Simulation summary

A Br atom (in Br2Ti; bonded to Ti; accepting an H bond from O; one of 2 alike) of the adsorbed product of the step O-H* + O-TiBr3* → (O)2TiBr2* + HBr (earlier: TiBr4 binds at O-H and loses Br as HBr) on OH-terminated anatase TiO2(001) (4.7 terminal OH nm⁻²) (coverage 0.78 per nm²) was studied in r2SCAN+rVV10 (remark: the real surface's full reconstruction is left out; the product may have lower forms), where its internuclear distance of the bromine-titanium bond equals 2.37 Å, its length of the hydrogen bond accepted from oxygen, measured between H and the acceptor equals 2.57 Å and its z − z(top heavy atom of the adsorbate-free surface) equals 2.5 Å.

A Br atom (in Br2Ti; bonded to Ti; one of 2 alike) of the adsorbed product of the step O-H* + O-TiBr3* → (O)2TiBr2* + HBr (earlier: TiBr4 binds at O-H and loses Br as HBr) on a-SiO2 with OH coverage of 4.1 nm⁻² (coverage 0.69 per nm²) was studied in r2SCAN+rVV10 (remark: one small patch, and a learned potential made the glass; the surface is metastable, as it has a lower form; the product may have lower forms), where its internuclear distance of the bromine-titanium bond equals 2.34 Å and its z − z(top heavy atom of the adsorbate-free surface) equals 2.5 Å.